First-principles data

Task: estimate the r2SCAN+U result for monoclinic Tl₂U₃SbO₁₂ (C2/m).
Answer: energy above hull 36 meV/atom

Q: What does r²SCAN give for tetragonal V₅W₄Pd (P4/mmm)?
A: The Curie temperature is 116 K.